Computed values

r2SCAN+rVV10 predicts that LiCuTeI$_6$ in R3, no. 146 has a highest hole effective mass in any crystal direction of 35.89 m0, a hole density-of-states effective mass of 4.97 m0, a separation ΔE between the top valence band and the next lower band at the hole band edge of 0.00 eV, a closest approach in energy of the top valence band to the next lower band around the VBM of 0.00 eV and a hole effective mass averaged in the layer plane of 1.38 m0. r2SCAN predicts that AgCuGa$_2$Se$_4$ in I-4, no. 82 has a highest hole effective mass in any crystal direction of 0.92 m0, a separation ΔE between the top valence band and the next lower band at the hole band edge of 0.16 eV, a smallest vertical gap to the next band up among states near the conduction band edge of 1.81 eV, a closest approach in energy of the top valence band to the next lower band around the VBM of 0.08 eV and a heavier-carrier mean m* of 0.70 m0. r2SCAN+rVV10 predicts that Mn$_4$Se$_3$S in P-43m, no. 215 has a highest hole effective mass in any crystal direction of 4.95 m0, a separation ΔE between the top valence band and the next lower band at the hole band edge of 0.22 eV, a smallest vertical gap to the next band up among states near the conduction band edge of 0.16 eV and a closest approach in energy of the top valence band to the next lower band around the VBM of 0.00 eV. r2SCAN gives BaPb$_2$V$_2$O$_8$ in R-3m, no. 166 a highest hole effective mass in any crystal direction of 2.40 m0, a separation ΔE between the top valence band and the next lower band at the hole band edge of 0.48 eV, a smallest vertical gap to the next band up among states near the conduction band edge of 0.15 eV and a closest approach in energy of the top valence band to the next lower band around the VBM of 0.23 eV. r2SCAN+rVV10 predicts that BaMn$_2$Sb$_2$ in I4/mmm, no. 139 has a highest hole effective mass in any crystal direction of 1.96 m0, a separation ΔE between the top valence band and the next lower band at the hole band edge of 0.36 eV, a smallest vertical gap to the next band up among states near the conduction band edge of 0.02 eV and a closest approach in energy of the top valence band to the next lower band around the VBM of 0.15 eV. r2SCAN+rVV10 gives Cs2AgAsBr6 in Fm-3m a highest hole effective mass in any crystal direction of 0.37 m0, a separation ΔE between the top valence band and the next lower band at the hole band edge of 0.87 eV, a smallest vertical gap to the next band up among states near the conduction band edge of 2.30 eV and a closest approach in energy of the top valence band to the next lower band around the VBM of 0.77 eV. r2SCAN predicts that CaGa$_2$Ge$_2$O$_8$ in P-1, no. 2 has a highest hole effective mass in any crystal direction of 31.49 m0, a separation ΔE between the top valence band and the next lower band at the hole band edge of 0.56 eV, a smallest vertical gap to the next band up among states near the conduction band edge of 3.21 eV, a closest approach in energy of the top valence band to the next lower band around the VBM of 0.33 eV, an energy separation between the CBM and the opposite-spin conduction band edge of 0.00 eV and an energy separation between the VBM and the opposite-spin valence band edge of 0.00 eV. r2SCAN predicts that Sr$_2$SnGeO$_6$ in I4/m, no. 87 has a highest hole effective mass in any crystal direction of 2.68 m0, a separation ΔE between the top valence band and the next lower band at the hole band edge of 0.00 eV, a smallest vertical gap to the next band up among states near the conduction band edge of 4.07 eV and a closest approach in energy of the top valence band to the next lower band around the VBM of 0.00 eV. r2SCAN gives stannite-type Cu$_2$HgGeS$_4$ a highest hole effective mass in any crystal direction of 0.86 m0, a separation ΔE between the top valence band and the next lower band at the hole band edge of 0.03 eV, a smallest vertical gap to the next band up among states near the conduction band edge of 1.95 eV, a closest approach in energy of the top valence band to the next lower band around the VBM of 0.00 eV and a m*$_{max}$ (electrons and holes, all directions) of 0.86 m0. r2SCAN predicts that PbBiVO$_5$ in P-1, no. 2 has a highest hole effective mass in any crystal direction of 3.91 m0, a separation ΔE between the top valence band and the next lower band at the hole band edge of 0.26 eV, a smallest vertical gap to the next band up among states near the conduction band edge of 0.07 eV and a closest approach in energy of the top valence band to the next lower band around the VBM of 0.18 eV. r2SCAN+rVV10 gives Cd$_2$TeI$_2$ in I-4m2, no. 119 a highest hole effective mass in any crystal direction of 1.35 m0, a separation ΔE between the top valence band and the next lower band at the hole band edge of 0.00 eV, a smallest vertical gap to the next band up among states near the conduction band edge of 1.66 eV, a closest approach in energy of the top valence band to the next lower band around the VBM of 0.00 eV and an electron effective mass averaged in the layer plane of 0.20 m0. r2SCAN+rVV10 predicts that Ca3In2As4 in Pnnm has a highest hole effective mass in any crystal direction of 0.73 m0, a separation ΔE between the top valence band and the next lower band at the hole band edge of 0.16 eV, a smallest vertical gap to the next band up among states near the conduction band edge of 0.15 eV, a closest approach in energy of the top valence band to the next lower band around the VBM of 0.08 eV, an energy separation between the CBM and the opposite-spin conduction band edge of 0.00 eV and an energy separation between the VBM and the opposite-spin valence band edge of 0.00 eV. r2SCAN+rVV10 gives NaSH in P21/m a highest hole effective mass in any crystal direction of 2.54 m0, a separation ΔE between the top valence band and the next lower band at the hole band edge of 0.06 eV, a minimum vertical separation between the two lowest conduction bands near the CBM of 0.54 eV, a closest approach in energy of the top valence band to the next lower band around the VBM of 0.00 eV, an energy separation between the CBM and the opposite-spin conduction band edge of 0.00 eV and an energy separation between the VBM and the opposite-spin valence band edge of 0.00 eV. r2SCAN+rVV10 gives 1T-platinum disulfide in P-3m1, no. 164 a highest hole effective mass in any crystal direction of 0.81 m0, a separation ΔE between the top valence band and the next lower band at the hole band edge of 1.02 eV, a smallest vertical gap to the next band up among states near the conduction band edge of 0.88 eV, a closest approach in energy of the top valence band to the next lower band around the VBM of 0.92 eV and an electron effective mass averaged in the layer plane of 0.34 m0. r2SCAN gives thallium orthosilicate (Tl$_4$SiO$_4$) in P4$_2$/n, no. 86 a highest hole effective mass in any crystal direction of 2.04 m0, a separation ΔE between the top valence band and the next lower band at the hole band edge of 0.00 eV, a smallest vertical gap to the next band up among states near the conduction band edge of 0.12 eV, a closest approach in energy of the top valence band to the next lower band around the VBM of 0.00 eV, an energy separation between the CBM and the opposite-spin conduction band edge of 0.00 eV and an energy separation between the VBM and the opposite-spin valence band edge of 0.00 eV. r2SCAN+rVV10 gives K$_4$CuCl$_3$ in Pm-3m, no. 221 a highest hole effective mass in any crystal direction of 3.06 m0, a separation ΔE between the top valence band and the next lower band at the hole band edge of 0.25 eV, a smallest vertical gap to the next band up among states near the conduction band edge of 0.57 eV and a closest approach in energy of the top valence band to the next lower band around the VBM of 0.15 eV. r2SCAN+rVV10 predicts that CuTe$_2$I in P2$_1$/c, no. 14 has a highest hole effective mass in any crystal direction of 4.63 m0, a separation ΔE between the top valence band and the next lower band at the hole band edge of 0.05 eV, a smallest vertical gap to the next band up among states near the conduction band edge of 0.03 eV, a closest approach in energy of the top valence band to the next lower band around the VBM of 0.00 eV and a heavier-carrier mean m* of 2.90 m0. r2SCAN+rVV10 gives hafnium trisulfide (HfS$_3$) in P2$_1$/m, no. 11 a highest hole effective mass in any crystal direction of 4.95 m0, a separation ΔE between the top valence band and the next lower band at the hole band edge of 0.22 eV, a smallest vertical gap to the next band up among states near the conduction band edge of 0.64 eV, a closest approach in energy of the top valence band to the next lower band around the VBM of 0.01 eV, an energy separation between the CBM and the opposite-spin conduction band edge of 0.00 eV and an energy separation between the VBM and the opposite-spin valence band edge of 0.00 eV. r2SCAN predicts that Li4ScTaN4 in P2/m has a highest hole effective mass in any crystal direction of 4.14 m0, a separation ΔE between the top valence band and the next lower band at the hole band edge of 0.05 eV, a smallest vertical gap to the next band up among states near the conduction band edge of 1.41 eV and a closest approach in energy of the top valence band to the next lower band around the VBM of 0.00 eV. r2SCAN gives K$_2$RhGaH$_6$ in Fm-3m, no. 225 a highest hole effective mass in any crystal direction of 0.11 m0, a separation ΔE between the top valence band and the next lower band at the hole band edge of 1.79 eV, a smallest vertical gap to the next band up among states near the conduction band edge of 0.00 eV, a closest approach in energy of the top valence band to the next lower band around the VBM of 1.69 eV and an n-type Fermi surface complexity factor N$_v$*K* of 68.0. r2SCAN gives LiYS2 in R-3m a highest hole effective mass in any crystal direction of 2.29 m0, a separation ΔE between the top valence band and the next lower band at the hole band edge of 0.22 eV, a minimum vertical separation between the two lowest conduction bands near the CBM of 2.93 eV, a closest approach in energy of the top valence band to the next lower band around the VBM of 0.07 eV, an energy separation between the CBM and the opposite-spin conduction band edge of 0.00 eV and an energy separation between the VBM and the opposite-spin valence band edge of 0.00 eV. r2SCAN predicts that TaNbSe$_2$Cl$_2$ in Pmn2$_1$, no. 31 has a highest hole effective mass in any crystal direction of 2.07 m0, a hole density-of-states effective mass of 1.30 m0, a separation ΔE between the top valence band and the next lower band at the hole band edge of 0.70 eV and a closest approach in energy of the top valence band to the next lower band around the VBM of 0.23 eV. r2SCAN+rVV10 gives YGaS3 in R3m a highest hole effective mass in any crystal direction of 8.94 m0, a separation ΔE between the top valence band and the next lower band at the hole band edge of 0.00 eV, a smallest vertical gap to the next band up among states near the conduction band edge of 2.84 eV, a closest approach in energy of the top valence band to the next lower band around the VBM of 0.00 eV, an energy separation between the CBM and the opposite-spin conduction band edge of 0.00 eV and an energy separation between the VBM and the opposite-spin valence band edge of 0.00 eV. r2SCAN gives 2H-WSeS in P63mc a highest hole effective mass in any crystal direction of 0.93 m0, a separation ΔE between the top valence band and the next lower band at the hole band edge of 0.91 eV, a smallest vertical gap to the next band up among states near the conduction band edge of 0.64 eV, a closest approach in energy of the top valence band to the next lower band around the VBM of 0.45 eV and an electron effective mass averaged in the layer plane from r2SCAN of 0.55 m0. r2SCAN+D4 gives HfSb$_2$O$_6$ in P3, no. 143 a highest hole effective mass in any crystal direction of 0.81 m0, a hole density-of-states effective mass of 0.64 m0, a separation ΔE between the top valence band and the next lower band at the hole band edge of 1.86 eV and a closest approach in energy of the top valence band to the next lower band around the VBM of 1.76 eV. r2SCAN+rVV10 predicts that LiTlS in P4/nmm has a highest hole effective mass in any crystal direction of 1.24 m0, a separation ΔE between the top valence band and the next lower band at the hole band edge of 0.86 eV, a smallest vertical gap to the next band up among states near the conduction band edge of 0.78 eV, a closest approach in energy of the top valence band to the next lower band around the VBM of 0.33 eV, an energy separation between the CBM and the opposite-spin conduction band edge of 0.00 eV and an energy separation between the VBM and the opposite-spin valence band edge of 0.00 eV. r2SCAN+rVV10 predicts that Pb2HgO2Cl2 in C2/m has a highest hole effective mass in any crystal direction of 1.29 m0, a separation ΔE between the top valence band and the next lower band at the hole band edge of 1.13 eV, a smallest vertical gap to the next band up among states near the conduction band edge of 0.70 eV, a closest approach in energy of the top valence band to the next lower band around the VBM of 0.79 eV and an electron effective mass averaged in the layer plane of 0.45 m0. r2SCAN predicts that BaSrMgTeO6 in F-43m has a highest hole effective mass in any crystal direction of 2.034 m0 and a separation ΔE between the top valence band and the next lower band at the hole band edge of 0.00 eV. r2SCAN+rVV10 predicts that MnGeP2 in I-42d has a highest hole effective mass in any crystal direction of 2.10 m0, a separation ΔE between the top valence band and the next lower band at the hole band edge of 0.00 eV, a smallest vertical gap to the next band up among states near the conduction band edge of 0.11 eV and a closest approach in energy of the top valence band to the next lower band around the VBM of 0.00 eV. r2SCAN predicts that LiCaFeN$_2$ in C2/m, no. 12 has a highest hole effective mass in any crystal direction of 36.34 m0, a separation ΔE between the top valence band and the next lower band at the hole band edge of 0.35 eV, a smallest vertical gap to the next band up among states near the conduction band edge of 0.00 eV and a closest approach in energy of the top valence band to the next lower band around the VBM of 0.15 eV. r2SCAN gives HgAl2S4 in Fd-3m a highest hole effective mass in any crystal direction of 0.70 m0, a separation ΔE between the top valence band and the next lower band at the hole band edge of 0.00 eV, a minimum vertical separation between the two lowest conduction bands near the CBM of 0.37 eV, a closest approach in energy of the top valence band to the next lower band around the VBM of 0.00 eV, an energy separation between the CBM and the opposite-spin conduction band edge of 0.00 eV and an energy separation between the VBM and the opposite-spin valence band edge of 0.00 eV. r2SCAN+rVV10 gives NbSe$_2$I$_2$ in P-1, no. 2 a highest hole effective mass in any crystal direction of 3.98 m0, a separation ΔE between the top valence band and the next lower band at the hole band edge of 0.72 eV, a smallest vertical gap to the next band up among states near the conduction band edge of 0.52 eV, a closest approach in energy of the top valence band to the next lower band around the VBM of 0.58 eV and a hole effective mass averaged in the layer plane of 2.72 m0.